Calculated properties

We ran PBEsol on r2SCAN+rVV10 geometries on a vacuum-separated Hf0.5Zr0.5O2 (-111) slab containing 6 cation layers and constructed from the monoclinic structure (space group P21/c) (alternating Hf and Zr layers, bare, 2 Sm and 1 V_O per 44 Å² cell with Sm substituted for Hf, dopants in the outermost cation layer) (remark: the same calculation in r2SCAN+rVV10 missed its lab check) and found that its segregation energy from the film's middle (negative if favorable) is -1.182 eV per Sm.